Task: estimate the PET-OMAD-S (machine-learned potential) result for HfO2 (space group P42/nmc) (+2% uniaxial strain along [001]).
Answer: strain energy per atom 3.637 meV per atom and uniaxial stress (+ tensile, − compressive) 5.147 GPa

Task: estimate the PET-MAD-S 1.6 (machine-learned potential) result for La2PtAu (space group Amm2) (+2.4% shear strain between [010] and [100]).
Answer: strain energy per atom 1.399 meV per atom and shear stress σs 0.640 GPa

Task: estimate the MEAM (force field) result for aluminum nitride (+1.5% isotropic strain within the (0001) plane).
Answer: strain energy per atom 4.944 meV per atom and average in-plane stress (tensile positive) 4.766 GPa

Q: What does MACE-MPA-0+D3(BJ) (machine-learned potential) give for Al5InSb6 (space group #157) (+1.2% isotropic strain within the (10-10) plane)?
A: The strain energy per atom is 2.477 meV per atom and the average in-plane stress (tensile positive) is 1.101 GPa.

Q: What does CHGNet 0.3.0 (machine-learned potential) give for InNi2Sb (space group #31) (uniaxially strained by -3% along [001])?
A: The strain energy per atom is 1.173 meV per atom and the uniaxial stress (+ tensile, − compressive) is -0.640 GPa.

Task: estimate the PET-OMat-S (machine-learned potential) result for Sn2Cu3Ni3 (space group #38) (-1.5% isotropic strain within the (001) plane).
Answer: strain energy per atom 3.446 meV per atom and average in-plane stress (tensile positive) -2.721 GPa

Task: estimate the DFT (LDA) result for cadmium oxide (space group #216) (+1.5% isotropic strain within the (001) plane).
Answer: strain energy per atom 0.598 meV per atom and average in-plane stress (tensile positive) 0.420 GPa

Task: estimate the SevenNet-l3i5 (machine-learned potential) result for a nanosheet of MoTaSe4 (+2.4% in-plane biaxial strain).
Answer: strain energy per atom 14.17 meV per atom and mean in-plane 2D stress (positive = tensile) 2.695 N/m

Task: estimate the DFT-r2SCAN result for MoRu9 (space group P-6m2) (-1.5% biaxial strain in the (0001) plane) (remark: doubtful).
Answer: strain energy per atom 13.83 meV per atom

Task: estimate the DFT-r2SCAN result for wurtzite GaAs (space group P63mc) (+2.4% biaxial strain in the (0001) plane).
Answer: strain energy per atom 13.66 meV per atom and average in-plane stress (tensile positive) 3.826 GPa

Task: estimate the GFN1-xTB (tight binding) result for CuPt-ordered InP0.5As0.5 (+1% isotropic strain within the (0001) plane).
Answer: strain energy per atom 1.655 meV per atom and average in-plane stress (tensile positive) 0.971 GPa

Q: What does DFT-PBE give for ordered AlP0.5As0.5 (space group #6) (uniaxially strained by +1.6% along [010])?
A: The strain energy per atom is 1.939 meV per atom and the uniaxial stress (+ tensile, − compressive) is 1.770 GPa.